rhombohedral LaAlO3 (space group R-3c), interstitial Zn by HSE06 (remark: this charge state isn't settled) => nearest-neighbour Zn–O distance, charge state -2 2.17 Å